Simulation summary

| crystal | symmetry | functional | interband transition threshold [eV] | percentage of solar radiation absorbed by an opaque slab [%] | luminous transmittance of a 10 nm thick film [%] | spectral width of the indefinite-permittivity range [eV] | mean imaginary dielectric constant ε₂ due to interband transitions at wavelengths of 800 to 2500 nm |
|---|---|---|---|---|---|---|---|
| Ru2Sn3 | P-4c2 | r2SCAN | 0.86 | 50 | 21 | 0.00 | 12 |